Simulation summary

trigonal Ti2Si3C5 (P3m1, #156), at 20 GPa
functional: PBEsol
remark: doubtful
total (electronic + ionic) dielectric constant: 17.9